Computed values

Formula	System	Theory	Remark	Result
clean (110) facet of W	reaction [C4H11O3Si]H* + HfCl4 → [C4H11O3Si]HfCl3* + HCl at a full inhibitor layer of butyltrihydroxysilane (bound by Si(nBu)(OH)3 → SiC4H11O3* + ½ H2; 5.4 per nm²), 1.48 nm² cell	r²SCAN+rVV10	not checked against measurements; from a constrained structure, not a true saddle	transition-state energy referenced to the reactants at infinite separation 1.59 eV; activation energy from the adsorbed state 1.97 eV
wurtzite-type CoO(0001) surface with a bridging OH coverage of 5.7 nm⁻² (model of the native oxide of Co)	reaction HfCp(OMe)3 → Hf(C5H5)(OMe)2* + OMe* (HfCp(OMe)3 = (cyclopentadienyl)trimethoxohafnium), 1.40 nm² cell	rev-vdW-DF2//r²SCAN+rVV10	r2SCAN+rVV10 missed its lab check on barriers; other bonds change too; the saddle may be that of another motion; this method nearly closes the oxide's gap	transition-state energy referenced to the reactants at infinite separation -1.63 eV
a-SiO2 with a surface OH coverage of 4.1 per nm²	reaction [C2H2N3]* + Hf(NMe2)4 → NMe2* + [C2H2N3]Hf(NMe2)3 (Hf(NMe2)4 = tetrakis(dimethylamido)hafnium) at a full inhibitor layer of 1,2,4-triazole (bound by triazole + OH* → C2H2N3* + H2O; 3.4 per nm²), less one molecule per cell,, 1.45 nm² cell	rev-vdW-DF2//r²SCAN+rVV10	not checked against measurements; one patch of a glass that a learned potential made; the slab has a lower form	transition-state energy referenced to the reactants at infinite separation -0.56 eV; activation energy from the adsorbed state 0.41 eV; reaction energy from the separated reactants to the adsorbed products -1.80 eV; ΔE_rxn (separated reactants → separated products) -0.77 eV
amorphous TiO2 with 4.1 OH per nm²	reaction Ru(tmm)(CO)3 → Ru(tmm)(CO)2* + CO (Ru(tmm)(CO)3 = tricarbonyl(trimethylenemethane)ruthenium) at a full inhibitor layer of bis(dimethylamino)dimethylsilane (bound by SiMe2(NMe2)2 + H* → SiC4H12N* + C2H7N; 2.0 per nm²), 1.46 nm² cell	HSE06-D3(BJ)//r²SCAN+rVV10	not checked against measurements; one patch of a glass that a learned potential made	transition-state energy referenced to the reactants at infinite separation 1.41 eV; activation energy from the adsorbed state 2.08 eV; inhibitor-induced shift in transition-state energy (inhibited minus uninhibited surface, each at its best site) 0.60 eV; reaction energy from the separated reactants to the adsorbed products 1.11 eV; ΔE_rxn (separated reactants → separated products) 1.29 eV
hexagonal-phase La2O3(0001) hydroxylated to 10.0 OH groups/nm²	reaction OH* + aniline → NHPh* + H2O, 1.20 nm² cell	ωB97M-V//r²SCAN+rVV10	r2SCAN+rVV10 missed its lab check on barriers; the slab has a lower form; the surface has many forms, and lower ones may exist	transition-state energy referenced to the reactants at infinite separation -0.62 eV
OH-covered Cu2O(100) (5.6 bridging OH per nm²), a model for native Cu oxide	reaction O-H* + MoO2Br2 → O-MoO2Br* + HBr, 1.43 nm² cell	r²SCAN+rVV10	this method missed its lab check on barriers; the path was followed in a higher electronic state	transition-state energy referenced to the reactants at infinite separation -0.64 eV
clean (111) facet of Cu	reaction [C5H7O2]* + Ta(NMe2)5 → NMe2* + [C5H7O2]Ta(NMe2)4* (Ta(NMe2)5 = pentakis(dimethylamido)tantalum) at a full inhibitor layer of acetylacetone (enol) (bound by Hacac → C5H7O2* + ½ H2; 2.7 per nm²), less one molecule per cell,, 1.48 nm² cell	rev-vdW-DF2//r²SCAN+rVV10	not checked against measurements; from a constrained structure, not a true saddle	transition-state energy referenced to the reactants at infinite separation 0.09 eV; activation energy from the adsorbed state 0.90 eV
amorphous Si3N4 with 4.3 NH2 and 4.3 NH per nm²	reaction Ru(tmm)(CO)3 → Ru(tmm)(CO)2* + CO (Ru(tmm)(CO)3 = tricarbonyl(trimethylenemethane)ruthenium) at a full inhibitor layer of 2,2,6,6-tetramethyl-3,5-heptanedione (enol) (bound by Hthd + NH2* → C11H19O2* + NH3; 1.7 per nm²), less one molecule per cell,, 1.16 nm² cell	r²SCAN+rVV10	not checked against measurements; its edge-sharing tetrahedra may be unusually reactive; one patch of a glass that a learned potential made; the reference layer relaxed to a lower form; the slab has a lower form	transition-state energy referenced to the reactants at infinite separation 1.14 eV; activation energy from the adsorbed state 1.91 eV; inhibitor-induced shift in transition-state energy (inhibited minus uninhibited surface, each at its best site) 0.22 eV; reaction energy from the separated reactants to the adsorbed products 0.58 eV; ΔE_rxn (separated reactants → separated products) 0.84 eV
clean (0001) facet of Ru	reaction [C4H10O3P]H* + MoO2Cl2 → [C4H10O3P]MoOCl2(OH)* at a full inhibitor layer of butylphosphonic acid (bound by BuPO3H2 → PC4H10O3* + ½ H2; 5.7 per nm²), 1.57 nm² cell	r²SCAN+rVV10	not checked against measurements; an inhibitor lifts off the surface, over an unknown barrier; an unconfirmed saddle; its electronic state is in doubt; the reference layer relaxed to a lower form	transition-state energy referenced to the reactants at infinite separation 0.49 eV
a-Al2O3 with a surface OH coverage of 7.2 per nm²	reaction O-H* + MoOF4 → O-MoOF3* + HF at a full inhibitor layer of (dimethylamino)trimethylsilane (bound by SiMe3(NMe2) + H* → SiC3H9* + C2H7N; 2.7 per nm²), 1.11 nm² cell	rev-vdW-DF2//r²SCAN+rVV10	not checked against measurements; one patch of a glass that a learned potential made; the slab has a lower form	transition-state energy referenced to the reactants at infinite separation 0.46 eV; activation energy from the adsorbed state 0.90 eV; inhibitor-induced shift in transition-state energy (inhibited minus uninhibited surface, each at its best site) 1.49 eV; reaction energy from the separated reactants to the adsorbed products -0.05 eV; ΔE_rxn (separated reactants → separated products) 0.25 eV
H-terminated Si(100)-(2×1), one H per surface dimer atom	reaction Si-H* + MoCl5 → Si-Cl* + MoHCl4 at a full inhibitor layer of butylphosphonic acid (bound by BuPO3H2 + H* → PC4H10O3* + H2; 5.1 per nm²), less one molecule per cell,, 1.18 nm² cell	optB88-vdW//r²SCAN+rVV10	not checked against measurements; a structure isn't fully relaxed; from a constrained structure, not a true saddle	transition-state energy referenced to the reactants at infinite separation 1.45 eV; activation energy from the adsorbed state 2.33 eV; inhibitor-induced shift in transition-state energy (inhibited minus uninhibited surface, each at its best site) 1.64 eV
clean TiN(100)	reaction Ru(dmbd)(CO)3 → Ru(dmbd)(CO)2* + CO* (Ru(dmbd)(CO)3 = tricarbonyl(2,3-dimethylbutadiene)ruthenium) at a full inhibitor layer of butylphosphonic acid (bound by BuPO3H2 → PC4H10O3* + ½ H2; 5.6 per nm²), less one molecule per cell,, 1.78 nm² cell	r²SCAN+rVV10	not checked against measurements; from a constrained structure, not a true saddle	transition-state energy referenced to the reactants at infinite separation 3.93 eV; inhibitor-induced shift in transition-state energy (inhibited minus uninhibited surface, each at its best site) 4.93 eV
clean (110) facet of Mo	reaction [C6H5N]H* + GaMe3 → [C6H5N]GaMe2* + CH4 (GaMe3 = trimethylgallium) at a full inhibitor layer of aniline (bound by aniline → C6H6N* + ½ H2; 2.6 per nm²), 1.54 nm² cell	r²SCAN+rVV10	not checked against measurements	transition-state energy referenced to the reactants at infinite separation 0.79 eV; activation energy from the adsorbed state 1.50 eV; reaction energy from the separated reactants to the adsorbed products -0.84 eV; ΔE_rxn (separated reactants → separated products) -0.67 eV
a-Ta2O5 with a surface OH coverage of 4.7 per nm²	reaction O-H* + Ru(tmm)(CO)3 → O-Ru(CO)3(tmm·H)* (Ru(tmm)(CO)3 = tricarbonyl(trimethylenemethane)ruthenium) at a full inhibitor layer of acetylacetone (enol) (bound by Hacac + OH* → C5H7O2* + H2O; 3.1 per nm²), 1.27 nm² cell	HSE06-D3(BJ)//r²SCAN+rVV10	not checked against measurements; one patch of a glass that a learned potential made; the slab has a lower form	transition-state energy referenced to the reactants at infinite separation 1.23 eV; activation energy from the adsorbed state 1.97 eV; inhibitor-induced shift in transition-state energy (inhibited minus uninhibited surface, each at its best site) 1.10 eV; reaction energy from the separated reactants to the adsorbed products 0.08 eV
model native oxide of Mo: a-MoO3, 4.1 OH nm⁻²	reaction O-H* + Ru(chd)(CO)3 → O-Ru(CO)3(chd·H)* (Ru(chd)(CO)3 = tricarbonyl(1,3-cyclohexadiene)ruthenium), 1.46 nm² cell	HSE06-D3(BJ)//r²SCAN+rVV10	r2SCAN+rVV10 missed its lab check on barriers; one patch of a glass that a learned potential made	transition-state energy referenced to the reactants at infinite separation -0.15 eV
borophosphosilicate glass with a 3:2:14 molar ratio of boron to phosphorus to silicon (model composition Si28B6P4O75)	reaction Si-O + NH3 → Si-NH2 + H-O of one molecule with one Si-O bond, at one 1.61 Å bond picked as typical, with the attacked Si bonded to 4 O, and the leaving O to 2 Si at an angle of 150° to the bond	rev-vdW-DF2 on r²SCAN+rVV10 geometries	barely checked against measurements; the glass is a bond-switching model; probably about 0.2 eV too low, to judge by coupled cluster on molecules	relative TS energy ΔE_TS (w.r.t. the gas-phase reactant and guest-free glass) 1.84 eV